DFT results

HSE06 ΔSCF on r²SCAN+rVV10 geometries gives a C atom (in a molecule with no bond to the surface; bonded to H, C and N; one of 2 alike) of intact adsorbed 1,3-dimethylimidazol-2-ylidene on α-cristobalite SiO2(101) with 2.4 OSiMe3 and 2.4 OH per nm² (coverage 0.61 per nm²) (remark: its lab check passed, but had no case like this; one of several forms of this termination) a C 1s BE (vs. E_vac of the adsorbate-free surface, one-point calibration to experiment) of 291.04 eV.
r²SCAN+rVV10 gives the etch step CH2F2(g) → CH2 (on 1 Si) + 2 F (each on 1 Si) (CH2F2 breaking its C-F bond) on uncovered 4H-SiC(11-20) (simulation cell with a 1.07 nm² cross-section parallel to the surface) (remark: not checked against measurements) an adsorption energy of the reactant in the initial state, negative when bound of -0.62 eV.
PBEsol on rescaled r²SCAN geometries predicts that a free-standing 1.58 nm thick (010) film of TiSi2 [Cmcm] (11 atomic layers, both faces Si-terminated and cut 1.99 Å above the next Ti layer, 300 K, current along [001]) (remark: not checked against measurements) has a ballistic conductance per width G/W at -0.2 eV relative to the Fermi level of 13.1 G₀/nm, a ballistic conductance per width G/W at -0.1 eV relative to the Fermi level of 12.4 G₀/nm, a ballistic conductance per width G/W at +0.1 eV relative to the Fermi level of 9.98 G₀/nm and a ballistic conductance per width G/W at +0.2 eV relative to the Fermi level of 10.5 G₀/nm.
PBEsol on HSE06 geometries predicts that Al-site Be in AlN (aluminum nitride) (charge 0, spin 1/2, about C3v symmetry, nucleus: Al with 4 N at 1.88 to 1.91 Å, 3.75 Å from the atom with the most spin, mean of 6 alike) has a ²⁷Al quadrupolar coupling constant of 2.52 MHz and a net spin within the atom's Voronoi cell of 0.000 electrons.
r2SCAN predicts that N-site S next to the Ga vacancy in GaN (gallium nitride) (total magnetization (μB): 2 for q = 0, 1 for q = -1) (remark: this method missed its lab check) has an E(0/-) - E_VBM of 1.02 eV and an E_CBM - E(0/-) of 1.34 eV.
r2SCAN predicts that substitutional C on an O site with added H near the amorphous HfO₂/amorphous InGaZn₄O₇ interface (a-InGaZn₄O₇ side of interface 1, d = 3.7 Å) (remark: one site in one model; includes a wider rearrangement of the stack; an unsure charge correction; the passivant doesn't stay bonded at the defect; binding against interstitial H probably comes from the glass's unlike sites, not an attraction; not checked against measurements) has a binding energy of H relative to interstitial H at 5.8 Å into the amorphous InGaZn₄O₇, positive for bound, EF at the a-InGaZn₄O₇ midgap of 0.24 eV.
r²SCAN+rVV10 predicts that a free-standing (001) film of 6 cation layers cut from α-PbO2-type (Pbcn) SnO2 (indexed on a 4.7 × 5.7 × 5.2 Å cell, 2×1 cell, with 3 HF taken up on each face per 54 Å² cell) (remark: not checked against measurements) has a mean bond distance for surface fluorine with 1 nearest-neighbour cation of 1.97 Å, a mean net atomic charge from Bader analysis for surface fluorine bound to 1 cation of -0.74 e, an avg. bond length of surface O (CN = 2) of 1.95 Å, an average Bader charge on surface O atoms bonded to 2 cations of -1.24 e, an avg. bond length of surface O (CN = 3) of 2.08 Å and an average Bader charge on surface O atoms bonded to 3 cations of -1.29 e.
r²SCAN+rVV10 gives an isolated slab with 5 metal-atom layers built from bulk ferroelectric Pca21 HfO₂ in the (111) orientation (bulk P along [001], 1 surface oxygen per face per 45 Å² cell replaced, each by 2 chlorine atoms) (remark: not checked against measurements; includes the effect of the field from its faces' net charge; it may have no barrier to the lower form; only metastable) an E_rel with respect to the lowest minimum located for this film of 6 meV per cation.
r2SCAN gives an O atom (bonded to 3 In and 1 Zn; 2.84 Å from the defect) at interstitial H (charge +1; as a hydroxyl; nearest metals In at 2.6 Å, In at 2.7 Å, In at 2.7 Å, Zn at 2.8 Å and In at 2.9 Å) in amorphous In-Zn oxide (In:Zn = 2:1) (remark: such values missed their lab check; a learned potential made the glass; includes a lasting rearrangement of the glass) a ¹⁷O quadrupolar coupling constant C_Q of 2.53 MHz and an electric-field-gradient (EFG) asymmetry η of 0.58.
HSE06 gives F on O's site in cubic Sc2O3 [Ia-3] (net spin 1 μB at charge 0 and 0 μB at charge -1) (remark: such energies were too low in their lab check) a Franck-Condon photoionization energy for electron release from charge -1 of 1.32 eV and a vertical transition energy for radiative hole capture, initial charge state -1 of 4.39 eV.
HSE06 + transition-state theory with a kT/h prefactor gives a-SiO₂/a-InGaZnO₄ interface with a nearby oxygen vacancy (0.8 Å into the amorphous InGaZnO4 from interface 1, total charge +2, reaction: among the atoms of H in the O vacancy + H on a nearby anion, a step that breaks Zn-O, Zn-O, O-H and Si-H and forms Ga-O, Zn-O, Zn-O, O-H and Si-H) (remark: one path at one site in one model; a more direct path may be much lower; may include a change elsewhere in the stack; only one step of a longer route, starting from an intermediate; the reactants have a lower arrangement; not checked against measurements) a log10 of the zero-point-energy-corrected forward reaction frequency in Hz (s⁻¹) at 125 °C of 1.5 and a log10 of the zero-point-energy-corrected forward reaction frequency in Hz (s⁻¹) at 400 °C of 6.4.
r2SCAN gives a F interstitial next to the Cu vacancy in Cu-Al compound CuAl₂ [I4/mcm] (in a hole beside the vacant site) (remark: not checked against measurements) a formation energy relative to that of another arrangement of the same pair of -0.17 eV, a defect formation energy relative to the lowest-energy F site at the Cu-rich limit where a native defect becomes spontaneous of 1.43 eV, a defect formation energy relative to the lowest-energy F site at the Al-rich limit where a native defect becomes spontaneous of 0.54 eV and an E_f − E_f,min for F sites at mid-range chemical potentials of 0.98 eV.
RPBE//rev-vdW-DF2 gives Ru(EtCp)2 adsorbed on Al-terminated RuAl(100) precovered with 6.2 CH3 per nm² (1.61 nm² of surface per periodic cell) (remark: the same calculation in rev-vdW-DF2 missed its lab check on clean surfaces; it binds differently on the clean surface) a weakening of adsorption relative to the clean surface (positive if weaker) of 0.99 eV.
PBEsol gives aluminum- and titanium-doped Pca2_1 Hf₀.₅Zr₀.₅O₂ with the two dopants on 6.25% and 3.12% of the cation sites respectively and 1.56% of the O sites vacant for charge compensation (zero external stress, random alloy modelled by one Zr₁₅Hf₁₄Al₂TiO₆₃ SQS) (remark: not checked against measurements) an a-axis lattice parameter of 5.233 Å, a lattice parameter b of 5.002 Å and a c of 5.042 Å.
r²SCAN+rVV10 gives a C atom (bonded to 3 H and Al) of intact adsorbed AlMeCl2 on bare Mo(110) (coverage 0.89 per nm²) (remark: at best metastable, as a reacted form is lower) a carbon–hydrogen bond length of 1.09 Å, a carbon–aluminum bond length of 1.95 Å and a height h above the top non-H atom of the adsorbate-free slab of 4.1 Å.
r²SCAN molecular dynamics gives a recoiling Ga atom in GaSb [F-43m] (bonded to 4 Sb, 144-atom cell at 0 K, kicked along [0.27 -0.77 1], 48° from pointing at a bonded neighbour, on a line that passes 1.1 Å from the Ga atom 4.2 Å ahead, one trajectory after a recoil of 7.57 eV) a PE at 59.82 fs, referenced to the perfect lattice of 3.35 eV, a PE at 88.35 fs, referenced to the perfect lattice of 4.67 eV, a PE at 135.44 fs, referenced to the perfect lattice of 5.74 eV, a PE at 195.44 fs, referenced to the perfect lattice of 6.31 eV, a PE at 292.94 fs, referenced to the perfect lattice of 6.00 eV and a PE at 435.44 fs, referenced to the perfect lattice of 5.24 eV.